{"formula": "non-crystalline In–Ga–Zn oxide with [In]:[Ga]:[Zn] = 1:4:1", "case": "H atom (of a hydroxyl; nearest O at 0.970 and 2.38 Å; its O has Ga at 1.87 Å (which has 4 O), In at 2.37 Å (6 O)) at interstitial H (charge -1; as a hydroxyl; nearest metals Ga at 2.4 Å, In at 2.7 Å, Ga at 3.0 Å, Ga at 3.3 Å and Ga at 3.4 Å)", "xc": "HSE06 on r2SCAN geometries", "remark": "such values missed their lab check, which had only other elements; a learned potential made the glass; metals trap two of the electrons, and in HSE06 such forms are almost never as stable as charge +1; includes a lasting rearrangement of the glass", "quadrupole coupling C_Q of ²H [MHz]": 0.288, "field-gradient asymmetry η": 0.07}
{"formula": "bare (0001) face of beta-Si₃N₄", "case": "Xe atom (bonded to Si of the surface) of reacted XeF2 (split into Xe (on Si) and 2 × F (on Si)), at a coverage of 0.67/nm²", "xc": "r2SCAN ΔSCF on r2SCAN+rVV10 geometries", "remark": "its lab check passed, but had no case like this; the surface is metastable, as it has a lower form; other products may be lower; less sure, as electrons probably drifted into a level that the hole pulls down", "core-level Xe 3d5/2 binding energy (from the vacuum level of the adsorbate-free surface, calibrated to one measured line) [eV]": 676.50}
{"formula": "V_O near the a-SiO₂/β-Ga₂O₃(2̄01) interface", "case": "5.1 Å into the amorphous SiO2 from interface 1, total charge 0, reaction: Si-Si + HF → Si-F + H-Si", "xc": "RPBE + transition-state theory with a kT/h prefactor", "remark": "one path at one site in one model; an end point may not be fully relaxed; not checked against measurements", "log10 of the zero-point-corrected forward rate per second (at 125 °C)": 1.3, "log10 of the zero-point-corrected forward rate per second (at 400 °C)": 6.3, "log10 of the zero-point-corrected reverse rate per second (at 125 °C)": -18.0, "log10 of the zero-point-corrected reverse rate per second (at 400 °C)": -5.2}
{"formula": "HfS2 (P-3m1) with As on 1.04% of the S sites (3.1×10²⁰ cm⁻³)", "case": "bulk layered crystal, periodic array of neutral dopants, at the undoped r2SCAN+rVV10 lattice, no spin-orbit coupling", "xc": "TASK on r2SCAN+rVV10 geometries", "remark": "not checked against measurements; other states lie between the host-like edges", "calculated change in the band gap on doping (between the host-like band edges) [eV]": -0.016}
{"formula": "α-Al2O3", "sg": "R-3c", "case": "C on O's site next to Si on Al's site, charge -3", "xc": "r²SCAN", "Bader charge of O (mean over 2 atoms 2.1 Å from the defect's centre) [e]": -1.71, "Bader charge of Al (one atom 2.4 Å from the defect's centre) [e]": 2.47, "Bader charge of Al (one atom 2.5 Å from the defect's centre) [e]": 2.46, "Bader charge of O (mean over 2 atoms 2.6 Å from the defect's centre) [e]": -1.65, "Bader charge of Al (one atom 2.7 Å from the defect's centre) [e]": 2.47, "Bader charge of O (mean over 2 atoms 2.9 Å from the defect's centre) [e]": -1.69}
{"formula": "cubic Mo", "sg": "Im3̄m, No. 229", "case": "B-N interstitial pair, 108-site cell, d(B–N) = 3.66 Å, 1 host neighbor in common, CN(B–Mo) = 6, CN(N–Mo) = 6", "xc": "r²SCAN", "change in the relaxation volume on pairing [Å³]": -0.3, "largest displacement of a host atom [Å]": 0.45, "Bader charge of B [e]": -1.00, "shortest B-Mo distance [Å]": 1.98, "Bader charge of N [e]": -1.52, "shortest N-Mo distance [Å]": 1.95}
{"formula": "non-crystalline In–Ga–Zn oxide with [In]:[Ga]:[Zn] = 1:3:6", "case": "O atom (bonded to 1 In and 3 Zn; 2.54 Å from the defect) at interstitial H (charge -1; as H on metal; nearest metals Zn at 1.7 Å, Zn at 1.8 Å, Zn at 1.9 Å, Zn at 2.4 Å and Ga at 3.1 Å)", "xc": "HSE06 on r2SCAN geometries", "remark": "such values missed their lab check; a learned potential made the glass; usually not the lowest form at this charge; includes a lasting rearrangement of the glass", "quadrupole coupling C_Q of ¹⁷O [MHz]": 2.12}
{"formula": "hydroxyl-covered wurtzite-type ZnO(0001) bearing 5.6 bridge-bonded OH groups per square nanometer", "case": "C atom (in C7H19N2Sn; bonded to H, 2 C and Sn) of the adsorbed product of the step O-H* + Sn(iPr)(NMe2)3 → O-Sn(iPr)(NMe2)2* + HNMe2, at a coverage of 0.92/nm²", "xc": "r2SCAN ΔSCF on r2SCAN+rVV10 geometries", "remark": "not checked against measurements; the slab has an unscreened polarization field; the product may have lower forms", "core-level C 1s binding-energy shift (relative to C bonded to H, 2 C and Sn in gaseous Sn(iPr)(NMe2)3) [eV]": -1.80, "initial-state part of the C 1s shift (relative to C bonded to H, 2 C and Sn in gaseous Sn(iPr)(NMe2)3) [eV]": -0.77, "final-state (screening) part of the C 1s shift (relative to C bonded to H, 2 C and Sn in gaseous Sn(iPr)(NMe2)3) [eV]": -1.03}
{"formula": "an extra Co atom in amorphous Sc2O3", "case": "charge +2, Fermi level at mid-gap, mean over cells' lowest sites", "xc": "DD-PBE0 on r2SCAN geometries", "remark": "not checked against measurements; a learned potential made the glass", "solution energy (against a free Co atom) [eV]": -3.47}
{"formula": "non-crystalline In–Ga–Zn oxide with [In]:[Ga]:[Zn] = 3:1:2", "case": "Ga atom (with a share of the trapped electrons; neighbours O at 1.90, 1.94 and 1.95 Å; nearest metal Zn at 2.49 Å; 1.61 Å from the defect) at an O vacancy with one H 3.6 Å away (charge -1; as H on metal; the missing O was bonded to 3 In and 1 Ga; the metals nearest to the vacant site are Zn at 1.5 Å, Ga at 1.6 Å, In at 2.5 Å, Zn at 2.8 Å and Zn at 3.5 Å)", "xc": "r²SCAN", "remark": "not checked against measurements; a learned potential made the glass; it may ionize in a larger cell; metals trap two of the electrons, and in HSE06 such forms are almost never as stable as charge +1; without the cell's charged background, about 0.2 eV higher per unit of positive charge; with the core hole its sign may differ", "initial-state Ga 1s binding-energy shift (relative to its element's mean in the defect-free film) [eV]": -0.02, "initial-state Ga 1s binding-energy shift (relative to the same atom without the defect) [eV]": -0.15}
{"formula": "α-cristobalite SiO₂(101) slab with 4.9 single Si–OH groups per square nanometer of surface", "case": "reaction B-O-H* + GaMe3 → B-O-GaMe2* + CH4 (next cycle's ligand exchange; following O-H* + BCl3 → O-BCl2* + HCl and then O-BCl2* + H2O → O-BCl(OH)* + HCl and then O-BCl(OH)* + H2O → O-B(OH)2* + HCl; the grafted B is bonded to one O of the surface), A_cell = 1.63 nm²", "xc": "HSE06-D3(BJ)//r2SCAN+rVV10 with a CCSD(T) cluster correction", "remark": "r2SCAN+rVV10 missed its lab check on barriers", "activation barrier (from the adsorbed state) [eV]": 1.19, "transition-state energy (relative to the separated reactants) [eV]": 0.31, "reverse barrier (from the adsorbed products) [eV]": 1.71, "overall barrier (largest rise from any state to a later one, desorption included) [eV]": 1.19}
{"formula": "cubic GaAs", "sg": "F4̄3m, No. 216", "case": "Be substituting for Ga at the Ga core of an intrinsic (vacancy-type) Frank partial, partial with b = 1/3⟨111⟩ bounding a (111) stacking fault, ξ ∥ ⟨110⟩, lowest-energy core of those found, 1 defect per 16.0 Å of line length", "xc": "HSE06 on r2SCAN geometries", "remark": "the same calculation in r2SCAN missed its lab check in Si; includes the potential of a charged line, which depends on the cell", "binding energy to the dislocation (positive if they attract, charge -1) [eV]": 0.14}